Calculated properties

Crystal, Symmetry, System, Method, Remark, On-site force constant of Mn (softest direction) [eV/Å²], On-site force constant of Mn (intermediate direction) [eV/Å²], On-site force constant of Mn (stiffest direction) [eV/Å²]
3C-SiC, F-43m, "Mn on C's site, charge +1, 2 unpaired electrons, Mn relaxed off the site, like an interstitial beside a vacancy", GGA-PBEsol, "from a small supercell, whose images affect the defect strongly", 6.6, 24.1, 24.1